Simulation summary

We ran DFT (r2SCAN) on hexagonal B3MgNi9Tb2Zn3 [No. 191] (remark: 4f moments left out) and found that its total magnetic moment per atom is 0.0 μ_B/atom.